Relaxed structures from a DFT study of EtOH adsorbed on bare rutile GeO2(110)

They can include metastable forms and reference structures, such as a clean host or a free molecule. Learned potentials proposed many of the starting structures, and made any amorphous part.

A slab (C2Ge48H6O97), relaxed in r2SCAN+rVV10 with the first 72 atoms held:
153
Lattice="10.6193 0 0 3.3333 10.0826 0 0 0 33" pbc="T T F"
O 6.471 0.84 5
O 8.796 2.521 5
O 11.121 4.201 5
O 2.828 5.881 5
O 5.153 7.562 5
O 7.479 9.242 5
Ge 5.308 0 6.067
Ge 7.633 1.681 6.067
Ge 9.959 3.361 6.067
Ge 12.284 5.041 6.067
Ge 3.99 6.722 6.067
Ge 6.316 8.402 6.067
O 8.778 0.096 6.162
O 4.163 1.584 6.163
O 11.103 1.776 6.162
O 6.489 3.264 6.163
O 2.809 3.457 6.162
O 8.814 4.944 6.163
O 5.135 5.137 6.162
O 11.139 6.625 6.163
O 7.46 6.818 6.162
O 2.846 8.305 6.163
O 9.786 8.498 6.162
O 5.171 9.986 6.163
Ge 10.618 0 6.459
Ge 2.324 1.68 6.459
Ge 4.649 3.361 6.459
Ge 6.975 5.041 6.459
Ge 9.3 6.722 6.459
Ge 11.626 8.402 6.459
O 6.47 0.84 7.44
O 8.796 2.52 7.44
O 11.121 4.2 7.44
O 2.827 5.881 7.44
O 5.153 7.561 7.44
O 7.478 9.242 7.44
O 10.617 0 8.256
O 2.323 1.68 8.256
O 4.649 3.361 8.256
O 6.974 5.041 8.256
O 9.299 6.722 8.256
O 11.625 8.402 8.256
Ge 6.47 0.84 9.282
Ge 8.795 2.52 9.282
Ge 11.121 4.2 9.282
Ge 2.827 5.881 9.282
Ge 5.152 7.561 9.282
Ge 7.478 9.242 9.282
O 8.347 0.692 9.391
O 4.593 0.988 9.39
O 10.672 2.372 9.391
O 6.918 2.668 9.39
O 2.378 4.053 9.391
O 9.244 4.349 9.39
O 4.704 5.733 9.391
O 11.569 6.029 9.39
O 7.029 7.413 9.391
O 3.276 7.71 9.39
O 9.355 9.094 9.391
O 5.601 9.39 9.39
Ge 1.161 0.84 9.512
Ge 3.486 2.52 9.512
Ge 5.811 4.201 9.512
Ge 8.137 5.881 9.512
Ge 10.462 7.562 9.512
Ge 12.788 9.242 9.512
O 10.617 -0.001 10.677
O 2.323 1.68 10.677
O 4.649 3.36 10.677
O 6.974 5.041 10.677
O 9.3 6.721 10.677
O 11.625 8.402 10.677
O 8.776 2.52 11.248
O 11.117 4.209 11.245
O 5.146 7.568 11.246
O 6.463 0.847 11.267
O 2.822 5.889 11.25
O 7.484 9.26 11.25
Ge 7.616 1.673 12.449
Ge 9.952 3.36 12.392
Ge 12.28 5.046 12.413
Ge 3.987 6.727 12.413
Ge 6.318 8.408 12.396
Ge 5.318 0.012 12.453
O 8.741 0.146 12.534
O 11.063 1.831 12.513
O 2.768 3.516 12.521
O 8.848 4.898 12.542
O 5.092 5.195 12.521
O 11.174 6.577 12.545
O 7.421 6.872 12.514
O 2.88 8.257 12.545
O 9.749 8.548 12.535
O 5.203 9.938 12.542
Ge 10.613 0.005 12.64
O 4.193 1.543 12.558
Ge 2.315 1.687 12.633
O 6.517 3.223 12.559
Ge 4.642 3.369 12.637
Ge 6.97 5.051 12.632
Ge 9.295 6.727 12.642
Ge 11.62 8.408 12.646
O 8.824 2.519 13.646
O 6.478 0.83 13.724
O 11.127 4.2 13.667
O 2.828 5.88 13.673
O 5.152 7.555 13.668
O 7.467 9.217 13.653
O 10.605 0.018 14.487
O 2.275 1.719 14.473
O 4.608 3.415 14.487
O 6.95 5.101 14.474
O 9.286 6.735 14.488
O 11.618 8.412 14.492
Ge 8.798 2.543 15.428
Ge 7.458 9.247 15.439
Ge 11.122 4.215 15.459
Ge 2.817 5.894 15.465
Ge 5.141 7.564 15.461
O 4.559 0.943 15.611
Ge 6.447 0.868 15.625
O 6.975 2.691 15.603
O 9.281 4.318 15.739
O 5.618 9.345 15.742
O 8.32 0.785 15.765
O 10.632 2.445 15.778
Ge 3.466 2.509 15.805
O 2.348 4.117 15.796
Ge 5.826 4.212 15.804
O 4.652 5.782 15.799
O 11.602 5.991 15.764
O 6.972 7.473 15.783
O 3.304 7.666 15.762
O 9.275 9.144 15.756
Ge 12.77 9.271 15.843
Ge 1.146 0.849 15.858
Ge 8.131 5.896 15.857
Ge 10.435 7.591 15.854
O 10.606 0.007 16.932
O 2.326 1.684 16.918
O 4.722 3.256 16.913
O 6.972 5.03 16.92
O 9.296 6.724 16.933
O 11.599 8.443 16.926
H 5.577 1.985 17.541
O 6.162 1.151 17.566
H 7.834 2.222 18.211
H 7.878 0.447 18.422
C 7.26 1.339 18.514
C 6.681 1.516 19.892
H 6.038 2.396 19.936
H 6.106 0.638 20.183
H 7.493 1.653 20.607

A slab (C2Ge48H6O97), relaxed in r2SCAN+rVV10 with the first 72 atoms held:
153
Lattice="10.6193 0 0 3.3333 10.0826 0 0 0 33" pbc="T T F"
O 6.471 0.84 5
O 8.796 2.521 5
O 11.121 4.201 5
O 2.828 5.881 5
O 5.153 7.562 5
O 7.479 9.242 5
Ge 5.308 0 6.067
Ge 7.633 1.681 6.067
Ge 9.959 3.361 6.067
Ge 12.284 5.041 6.067
Ge 3.99 6.722 6.067
Ge 6.316 8.402 6.067
O 8.778 0.096 6.162
O 4.163 1.584 6.163
O 11.103 1.776 6.162
O 6.489 3.264 6.163
O 2.809 3.457 6.162
O 8.814 4.944 6.163
O 5.135 5.137 6.162
O 11.139 6.625 6.163
O 7.46 6.818 6.162
O 2.846 8.305 6.163
O 9.786 8.498 6.162
O 5.171 9.986 6.163
Ge 10.618 0 6.459
Ge 2.324 1.68 6.459
Ge 4.649 3.361 6.459
Ge 6.975 5.041 6.459
Ge 9.3 6.722 6.459
Ge 11.626 8.402 6.459
O 6.47 0.84 7.44
O 8.796 2.52 7.44
O 11.121 4.2 7.44
O 2.827 5.881 7.44
O 5.153 7.561 7.44
O 7.478 9.242 7.44
O 10.617 0 8.256
O 2.323 1.68 8.256
O 4.649 3.361 8.256
O 6.974 5.041 8.256
O 9.299 6.722 8.256
O 11.625 8.402 8.256
Ge 6.47 0.84 9.282
Ge 8.795 2.52 9.282
Ge 11.121 4.2 9.282
Ge 2.827 5.881 9.282
Ge 5.152 7.561 9.282
Ge 7.478 9.242 9.282
O 8.347 0.692 9.391
O 4.593 0.988 9.39
O 10.672 2.372 9.391
O 6.918 2.668 9.39
O 2.378 4.053 9.391
O 9.244 4.349 9.39
O 4.704 5.733 9.391
O 11.569 6.029 9.39
O 7.029 7.413 9.391
O 3.276 7.71 9.39
O 9.355 9.094 9.391
O 5.601 9.39 9.39
Ge 1.161 0.84 9.512
Ge 3.486 2.52 9.512
Ge 5.811 4.201 9.512
Ge 8.137 5.881 9.512
Ge 10.462 7.562 9.512
Ge 12.788 9.242 9.512
O 10.617 -0.001 10.677
O 2.323 1.68 10.677
O 4.649 3.36 10.677
O 6.974 5.041 10.677
O 9.3 6.721 10.677
O 11.625 8.402 10.677
O 2.832 5.876 11.246
O 7.482 9.236 11.245
O 6.488 0.841 11.25
O 8.8 2.513 11.267
O 11.114 4.184 11.25
O 5.157 7.555 11.25
Ge 5.314 0.001 12.395
Ge 12.28 5.035 12.395
Ge 3.993 6.716 12.413
Ge 6.319 8.397 12.412
O 4.202 1.53 12.515
Ge 7.648 1.687 12.452
O 6.524 3.215 12.535
Ge 9.947 3.348 12.451
O 2.776 3.505 12.541
O 8.849 4.895 12.535
O 5.099 5.186 12.543
O 11.178 6.571 12.515
O 7.424 6.867 12.543
O 2.887 8.248 12.522
O 9.75 8.545 12.541
O 5.212 9.928 12.522
O 8.748 0.138 12.558
Ge 2.33 1.674 12.634
O 11.072 1.817 12.557
Ge 4.652 3.355 12.639
Ge 6.979 5.035 12.644
Ge 9.303 6.716 12.641
Ge 11.628 8.393 12.632
Ge 3.337 10.074 12.637
O 6.442 0.84 13.652
O 8.789 2.531 13.723
O 11.131 4.226 13.652
O 2.828 5.887 13.667
O 5.152 7.562 13.673
O 7.472 9.243 13.666
O 2.368 1.643 14.475
O 4.657 3.346 14.486
O 6.979 5.034 14.491
O 9.311 6.708 14.486
O 11.647 8.344 14.474
O 3.371 10.028 14.487
Ge 6.471 0.817 15.438
Ge 11.14 4.195 15.439
Ge 2.838 5.878 15.46
Ge 5.161 7.549 15.464
Ge 7.476 9.229 15.458
O 8.293 0.673 15.605
O 10.704 2.416 15.61
Ge 8.816 2.494 15.623
O 2.361 4.098 15.744
O 9.317 9.124 15.74
Ge 1.175 0.851 15.811
O 4.632 0.915 15.775
O 6.948 2.582 15.758
Ge 5.828 4.173 15.84
O 9.322 4.3 15.756
O 4.675 5.776 15.763
O 11.625 5.969 15.78
O 6.996 7.453 15.762
O 3.327 7.66 15.796
Ge 12.773 9.231 15.802
O 5.631 9.326 15.797
Ge 3.498 2.511 15.856
Ge 8.162 5.854 15.85
Ge 10.466 7.546 15.854
O 10.541 0.1 16.914
O 2.319 1.676 16.92
O 4.662 3.349 16.93
O 6.997 5.005 16.924
O 9.302 6.718 16.932
O 11.63 8.407 16.917
H 9.635 1.374 17.581
O 9.097 2.229 17.567
H 6.329 1.26 17.926
H 7.637 0.173 18.5
H 7.595 3.254 18.485
C 8.097 2.299 18.634
C 7.136 1.131 18.654
H 6.64 1.102 19.627
H 8.681 2.341 19.554

A slab (C2Ge48H6O97), relaxed in r2SCAN+rVV10 with the first 72 atoms held:
153
Lattice="10.6193 0 0 3.3333 10.0826 0 0 0 33" pbc="T T F"
O 6.471 0.84 5
O 8.796 2.521 5
O 11.121 4.201 5
O 2.828 5.881 5
O 5.153 7.562 5
O 7.479 9.242 5
Ge 5.308 0 6.067
Ge 7.633 1.681 6.067
Ge 9.959 3.361 6.067
Ge 12.284 5.041 6.067
Ge 3.99 6.722 6.067
Ge 6.316 8.402 6.067
O 8.778 0.096 6.162
O 4.163 1.584 6.163
O 11.103 1.776 6.162
O 6.489 3.264 6.163
O 2.809 3.457 6.162
O 8.814 4.944 6.163
O 5.135 5.137 6.162
O 11.139 6.625 6.163
O 7.46 6.818 6.162
O 2.846 8.305 6.163
O 9.786 8.498 6.162
O 5.171 9.986 6.163
Ge 10.618 0 6.459
Ge 2.324 1.68 6.459
Ge 4.649 3.361 6.459
Ge 6.975 5.041 6.459
Ge 9.3 6.722 6.459
Ge 11.626 8.402 6.459
O 6.47 0.84 7.44
O 8.796 2.52 7.44
O 11.121 4.2 7.44
O 2.827 5.881 7.44
O 5.153 7.561 7.44
O 7.478 9.242 7.44
O 10.617 0 8.256
O 2.323 1.68 8.256
O 4.649 3.361 8.256
O 6.974 5.041 8.256
O 9.299 6.722 8.256
O 11.625 8.402 8.256
Ge 6.47 0.84 9.282
Ge 8.795 2.52 9.282
Ge 11.121 4.2 9.282
Ge 2.827 5.881 9.282
Ge 5.152 7.561 9.282
Ge 7.478 9.242 9.282
O 8.347 0.692 9.391
O 4.593 0.988 9.39
O 10.672 2.372 9.391
O 6.918 2.668 9.39
O 2.378 4.053 9.391
O 9.244 4.349 9.39
O 4.704 5.733 9.391
O 11.569 6.029 9.39
O 7.029 7.413 9.391
O 3.276 7.71 9.39
O 9.355 9.094 9.391
O 5.601 9.39 9.39
Ge 1.161 0.84 9.512
Ge 3.486 2.52 9.512
Ge 5.811 4.201 9.512
Ge 8.137 5.881 9.512
Ge 10.462 7.562 9.512
Ge 12.788 9.242 9.512
O 10.617 -0.001 10.677
O 2.323 1.68 10.677
O 4.649 3.36 10.677
O 6.974 5.041 10.677
O 9.3 6.721 10.677
O 11.625 8.402 10.677
O 11.114 4.183 11.248
O 2.833 5.876 11.245
O 7.482 9.235 11.246
O 6.488 0.84 11.25
O 8.8 2.512 11.267
O 5.158 7.555 11.251
Ge 5.314 0 12.396
Ge 9.946 3.347 12.449
Ge 12.281 5.036 12.392
Ge 3.993 6.716 12.413
Ge 6.319 8.397 12.413
O 4.202 1.53 12.514
Ge 7.647 1.687 12.453
O 6.524 3.215 12.535
O 2.775 3.505 12.541
O 8.849 4.894 12.534
O 5.099 5.186 12.544
O 11.178 6.571 12.514
O 7.425 6.866 12.544
O 2.888 8.248 12.522
O 9.75 8.544 12.541
O 5.212 9.928 12.522
O 8.748 0.138 12.558
Ge 2.331 1.673 12.633
O 11.073 1.817 12.558
Ge 4.652 3.355 12.642
Ge 6.978 5.035 12.646
Ge 9.303 6.716 12.64
Ge 11.628 8.393 12.632
Ge 3.337 10.074 12.637
O 11.129 4.228 13.647
O 6.442 0.838 13.653
O 8.788 2.531 13.724
O 2.828 5.887 13.667
O 5.152 7.563 13.673
O 7.471 9.244 13.668
O 2.372 1.639 14.474
O 4.657 3.344 14.488
O 6.981 5.032 14.492
O 9.312 6.706 14.487
O 11.646 8.345 14.473
O 3.37 10.028 14.487
Ge 6.468 0.82 15.439
Ge 11.142 4.197 15.428
Ge 2.841 5.878 15.459
Ge 5.161 7.549 15.465
Ge 7.476 9.231 15.461
O 8.293 0.674 15.611
O 10.71 2.42 15.604
Ge 8.815 2.491 15.624
O 2.36 4.098 15.739
O 9.316 9.125 15.742
Ge 1.175 0.851 15.805
O 4.631 0.915 15.782
O 6.941 2.578 15.755
O 9.323 4.294 15.764
O 4.677 5.777 15.764
Ge 8.158 5.856 15.843
O 11.625 5.968 15.778
O 6.997 7.455 15.762
O 3.327 7.661 15.796
Ge 12.77 9.228 15.805
O 5.63 9.326 15.799
Ge 3.498 2.511 15.857
Ge 5.83 4.167 15.854
Ge 10.466 7.546 15.858
O 10.54 0.103 16.913
O 2.311 1.682 16.92
O 4.65 3.357 16.933
O 7.004 5.004 16.926
O 9.302 6.709 16.932
O 11.629 8.404 16.918
H 9.602 1.317 17.544
O 8.993 2.133 17.565
H 10.526 3.394 18.209
H 8.852 3.982 18.421
C 9.51 3.12 18.513
H 10.144 1.634 19.936
C 9.502 2.515 19.892
H 8.49 2.235 20.183
H 9.881 3.247 20.606
